La2C2F (C2/c) was studied in r2SCAN, where its C–C nearest-neighbor distance equals 1.36 Å, its minimum La–C interatomic distance equals 2.45 Å and its minimum La–F interatomic distance equals 2.64 Å.

Ca2Ag4Zn3In (P-4m2) was studied in r2SCAN, where its width of the energy range where the principal components of Re ε differ in sign equals 0.00 eV and its average interband ε₂ between 800 and 2500 nm equals 43.

Within r2SCAN+rVV10, C6H20N4Si (P-1) is found to have an electron effective mass at 24° from the normal to the ac plane of 0.63 m_0, an electron effective mass at 9° from [101] of 0.84 m_0 and an electron effective mass at 13° from [1−1−1] of 1.0 m_0.

Within r2SCAN, La2RhGa (P21/m) is found to have an unscreened Drude plasma energy of 3.00 eV, a smallest principal Drude plasma energy ħω_p of 2.69 eV, a lowest-energy plasmon of 11.64 eV, a plasmonic quality factor −ε1/ε2 at 633 nm of 0.24, an absorptance averaged over the solar spectrum in the opaque limit of 40 % and a visible light transmission (VLT) through a 10 nm film of 31 %.

Rb2PbCl2F4 (I4/mmm) was studied in r2SCAN+rVV10, where its minimum Pb–F interatomic distance equals 2.08 Å, its minimum Pb–Cl interatomic distance equals 2.50 Å and its minimum Rb–F interatomic distance equals 2.74 Å.

MoCoRu2 (P4/mmm) was studied in r2SCAN, where its volume-specific absorption cross-section σ_abs/V of a small sphere in H₂O (400–700 nm) equals 6.3 μm²/μm³ and its volume-specific absorption cross-section σ_abs/V of a small sphere in H₂O (700–1350 nm) equals 2.1 μm²/μm³.

Within r2SCAN+rVV10, Ba2La2Bi2P (I4/mmm) is found to have an ε″ (interband, 3 eV) of 9.6 and an ε″ (interband, 5 eV) of 5.8.

Bi2AlSe4Br (C2/m) was studied in r2SCAN+SOC, where its hole-band spin splitting equals 0.00 meV, its linear-in-k valence-band spin-splitting parameter equals 0.00 eV Å, its conduction-electron spin splitting equals 0.00 meV and its spin-splitting parameter α of the conduction band equals 0.00 eV Å.